First-principles data

Calculations on [Bi(HO₂)(OH)(H₂O)₃]⁺ in aqueous solution (roughly square pyramidal, singlet, ligand bound by 1 O, protonated at O; ligand, in any protonation state: peroxide) with ωB97M-V/SMD//B3LYP-D4 with no outer waters yield an IAO net charge q(Bi) of 1.78 e, a total IAO charge on coordinated HO₂ of -0.62 e, an IAO charge on the hydroxide ligand of -0.54 e, an average IAO charge per water ligand of 0.13 e and a charge of the most positive hydrogen atom in the intrinsic atomic orbital basis of 0.434 e.

Calculations on the reaction N-H* + MoO2Cl2 → N-MoO2Cl* + HCl at a full inhibitor layer of dichlorodimethylsilane (bound by SiMe2Cl2 + H* → SiC2H6Cl* + HCl; 2.6 per nm²), less one molecule per cell, on a-Si₃N₄ surface bearing 4.3 NH₂ groups and 4.3 NH groups per nm² (1.16 nm² surface unit cell) with HSE06-D3(BJ)//r2SCAN+rVV10 (remark: not checked against measurements; from a constrained structure, not a true saddle; its edge-sharing tetrahedra may be unusually reactive; one patch of a glass that a learned potential made; the products lie above the transition state; the slab has a lower form) yield an apparent barrier (transition state vs. separated reactants) of -0.80 eV.

Calculations on CHCHC(CHC)CHCH adsorbed on Ni(111) with RPBE//rev-vdW-DF2 (remark: the same calculation in rev-vdW-DF2 missed its lab check) yield a formation energy relative to CH₄(g) and H₂(g) of 10.41 eV.

Calculations on interstitial argon in rhombohedral barium titanate with DD-RSH-CAM yield a d_min(Ar–Ti), q = +4 of 2.39 angstrom.

Calculations on an O vacancy holding one H (charge 0; as H on metal; the missing O was bonded to 2 Ga and 1 Zn; nearest metals Ga at 1.9 Å, Zn at 1.9 Å, Ga at 2.5 Å, Ga at 3.2 Å and In at 3.4 Å) in amorphous In-Ga-Zn-O (In:Ga:Zn = 1:3:2) with hybrid DFT (HSE06) (remark: not checked against measurements; a learned potential made the glass) yield an energy relative to the average of the states with one more and one fewer electron (positive means this form is never stable) of 1.04 eV.

Calculations on a free-standing β-Ga₂O₃ (100) slab (C2/m phase) with 8 cation layers (bare slab, Miller indices for a 12.2 × 3.0 × 5.8 Å cell) with one-shot HSE06 on r2SCAN+rVV10 orbitals and geometries (remark: not checked against measurements; the k-mesh can miss a band edge) yield an energy from the valence band maximum to the vacuum level (average of both surfaces) of 8.18 eV, an electron affinity averaged over both surfaces of 4.11 eV and a computed band-gap energy (counting any surface states) of 4.07 eV.

With hybrid DFT (HSE06), we obtain for a niobium dopant on a gallium site in hexagonal gallium nitride (overall spin moment 1 μB when the defect charge is +1, 2 μB when it is 0) (remark: such values missed their lab check) a relaxation energy in charge state +1, from the equilibrium geometry of charge state 0 of 0.64 eV, a S (q = +1, from the q = 0 geometry) of 12, an accepting-mode phonon energy ħΩ for charge state +1, along the +1/0 configuration coordinate of 49 meV, a relaxation energy in charge state 0, from the equilibrium geometry of charge state +1 of 0.61 eV, a S (q = 0, from the q = +1 geometry) of 12 and an accepting-mode phonon energy ħΩ for charge state 0, along the +1/0 configuration coordinate of 46 meV.

With PBEsol ΔSCF on r2SCAN+rVV10 geometries, we obtain for a Ga atom (bonded to 3 C, and to 3 Ru of the surface) of intact adsorbed GaMe3 on bare Ru(0001) (coverage 0.99 per nm²) (remark: not checked against measurements; at best metastable, as a reacted form is lower) a core-level Ga 2p3/2 binding-energy shift (relative to Ga bonded to 3 C in gaseous GaMe3, after adding the adsorbate-free surface's work function) of -1.78 eV.

Calculations on arsenic-doped Si₃Ge (P-4m2) with [As_Si] = 1.5×10²¹ cm⁻³ (4.17% of that sublattice) (ordered alloy, periodic array of neutral dopants, site beside 2 Si and 2 Ge, at the undoped r2SCAN lattice, site symmetry mm2, no spin-orbit coupling) with HSE06 on r2SCAN geometries (remark: not checked against measurements) yield a computed band gap Eg of the undoped host of 0.905 eV.

With DFT (r2SCAN), we obtain for cleavage along a (111) plane doped with Ir at Al sites in Al (aluminum) (Fm-3m) (1 Ir per 4 primitive in-plane unit cells (planar density 3.63 × 10¹⁴ cm⁻²), electrically neutral cell, fracture plane between layers initially 2.30 Å apart) a rigid decohesion energy at an opening of 2.2 Å of 1.995 J/m^2 and an ideal work of separation (rigid, fully separated) of 2.221 J/m^2.

With ωB97M-V//ωB97X-D3(BJ), we obtain for the gas-phase abstraction SiCl(CH3)3 + H → SiCl(CH2)(CH3)2 + H2 an enthalpy of reaction at 298 K of -4.8 kJ mol⁻¹, a reaction free energy ΔG at 100 °C and 1 bar of -17.4 kJ mol⁻¹, a reaction free energy ΔG at 200 °C and 1 bar of -20.8 kJ mol⁻¹, a reaction free energy ΔG at 300 °C and 1 bar of -24.2 kJ mol⁻¹ and a reaction free energy ΔG at 400 °C and 1 bar of -27.7 kJ mol⁻¹.

With optB86b-vdW on r2SCAN geometries, we obtain for cobalt diffusing by the vacancy mechanism in W (tungsten) (Pm-3n) (substitutional on the W site, paired with V_W) a magnetic moment of Co in the lowest-energy state of 0.0 μ_B.

With PW6B95-D3(BJ)//ωB97X-D3(BJ), we obtain for the gas-phase oxidative addition CoCp(CO) + CH4 → CoH(CH3)Cp(CO) (remark: the same calculation in ωB97M-V missed its lab check on activation energies) a H(TS) − H(separated reactants) at 298 K on the singlet (S = 0) surface of 96.6 kJ mol⁻¹.

With hybrid DFT (HSE06), we obtain for H interstitial defect in a low-density amorphous InGaZnO₄ network (5.53 g cm⁻³) (average of 5 sites, each surrounded by 1 In + 1 Zn) (remark: a learned potential made the glass; not checked against measurements; in r2SCAN it would probably ionise first at some sites) an Ea,min of a single metal-to-metal H hop, q = -1 of 0.79 eV.

With CCSD(T)//ωB97X-D3(BJ), we obtain for gaseous CHCl=CHCl (name: (Z)-1,2-dichloroethylene) an ionization energy without geometry relaxation of 9.88 eV.

Calculations on an O atom (bonded to 3 Ga; 3.14 Å from the defect) at interstitial H (charge +1; as a hydroxyl; nearest metals Ga at 2.5 Å, In at 2.7 Å, Ga at 2.8 Å, Zn at 2.8 Å and In at 2.9 Å) in amorphous In-Ga-Zn-O (In:Ga:Zn = 2:2:1) with HSE06 on r2SCAN geometries (remark: such values missed their lab check; a learned potential made the glass) yield a ¹⁷O quadrupole coupling constant (C_Q) of 5.72 MHz.